{"compound": "Th2PaAuAs2", "space_group": "#164", "system": "(01-13) surface plane", "method": "r²SCAN+rVV10", "surface energy σ [J m⁻²]": 1.31}
{"compound": "CuAlCrO4", "space_group": "#15", "method": "r²SCAN+U", "calculated smallest direct gap [eV]": 0.97}
{"compound": "ZrSnSiO6", "space_group": "#12", "method": "r²SCAN+rVV10", "volumetric mass density [g/cc]": 5.52, "E_hull (compound itself excluded from the hull) [meV atom⁻¹]": 69, "E_coh [eV per atom]": 6.39}
{"compound": "YCu3Sb3", "space_group": "#129", "method": "r²SCAN+rVV10", "volume [Å^3/atom]": 20.4}
{"compound": "TiCrSi2", "space_group": "#62", "method": "r2SCAN meta-GGA", "heat of formation [eV per atom]": -0.48}
{"compound": "Y7Ge", "space_group": "Pnma", "method": "r2SCAN meta-GGA", "volumetric mass density [g/cc]": 4.56, "E_hull (compound itself excluded from the hull) [meV atom⁻¹]": 61, "E_coh [eV per atom]": 4.34, "electronic density of states at the Fermi level N(E_F) [per eV per atom]": 0.75}
{"compound": "In2CrO3", "space_group": "#147", "method": "r²SCAN+U", "volume [Å^3/atom]": 14.1}
{"compound": "ScF3", "space_group": "#182", "method": "r2SCAN meta-GGA", "heat of formation [eV per atom]": -4.25, "experiment": "ScF3 (Pm-3m): formation enthalpy = -1629.2 kJ/mol (298 K)"}
{"compound": "Ti3B", "space_group": "P21/m", "method": "r2SCAN meta-GGA", "volumetric mass density [g/cc]": 4.58, "E_hull (compound itself excluded from the hull) [meV atom⁻¹]": 14, "E_coh [eV per atom]": 5.49, "electronic density of states at the Fermi level N(E_F) [per eV per atom]": 0.64}
{"compound": "Ba3Zn3N4", "space_group": "#5", "method": "r2SCAN meta-GGA", "heat of formation [eV per atom]": -0.45}
{"compound": "Li2Ag5F12", "space_group": "P-1", "method": "r2SCAN meta-GGA", "calculated bandgap [eV]": 1.04}
{"compound": "Mg2BCO5NH2", "space_group": "#5", "method": "a learned potential, on a structure that the potential relaxed and DFT didn't", "volume after relaxation with a machine-learning interatomic potential instead of DFT [Å^3/atom]": 13.06, "formation energy from a machine-learning potential on its own relaxed structure without DFT relaxation [eV per atom]": -1.991, "energy relative to competing phases from a machine-learning potential, on a geometry optimized with the potential but not with DFT [meV atom⁻¹]": 72}
{"compound": "BaCo2RuO5", "space_group": "Cm", "method": "r²SCAN+U", "volumetric mass density [g/cc]": 6.26, "E_hull (compound itself excluded from the hull) [meV atom⁻¹]": 53, "electronic density of states at the Fermi level N(E_F) [per eV per atom]": 0.13}
{"compound": "Lu13Co18H24", "space_group": "#123", "method": "r2SCAN meta-GGA", "heat of formation [eV per atom]": -0.47}
{"compound": "RbCdInBi2", "space_group": "P2/m", "method": "r²SCAN with spin-orbit coupling", "signed inversion gap at the r2SCAN level (positive if normal, negative if inverted) [eV]": -0.51}
{"compound": "YZrSbO6", "space_group": "#29", "system": "no spin", "method": "r2SCAN meta-GGA", "heat of formation [eV per atom]": -2.90}
{"compound": "GeSb2S7", "space_group": "#2", "method": "r²SCAN+rVV10", "heat of formation [eV per atom]": -0.19}
{"compound": "Zn2Nb2Te5", "space_group": "#43", "method": "r²SCAN+rVV10", "net magnetization [μB per atom]": 0.00}
{"compound": "GeSbBr8", "space_group": "#134", "method": "r²SCAN+rVV10", "heat of formation [eV per atom]": -0.51}
{"compound": "Li5Cu3Mn4O12", "space_group": "C2/m", "method": "r²SCAN+U", "heat of formation [eV per atom]": -1.86}
{"compound": "Sc11ZrCo7B16", "space_group": "#191", "method": "r2SCAN meta-GGA", "elastic shear modulus [GPa]": 87, "tensile modulus [GPa]": 223}
{"compound": "ZnFeOCl3", "space_group": "#59", "method": "r²SCAN+U+rVV10", "heat of formation [eV per atom]": -1.37}
{"compound": "Ti5NiN", "space_group": "#63", "method": "r2SCAN meta-GGA", "volumetric mass density [g/cc]": 5.15, "E_hull (compound itself excluded from the hull) [meV atom⁻¹]": 63, "E_coh [eV per atom]": 5.39, "electronic density of states at the Fermi level N(E_F) [per eV per atom]": 0.93}
{"compound": "SrY2Te4", "space_group": "#63", "method": "r²SCAN+rVV10", "volume [Å^3/atom]": 34.2}